DFT results

Q: What does DFT-PBEsol give for a substitutional rhodium impurity (Rh(Ti)) in alpha-Ti (No. 194) (remark: it may have changed its form; this method missed its lab check)?
A: The formation energy change ΔE_form (uniaxial stress ∥ [100], +1% strain) is -53 meV.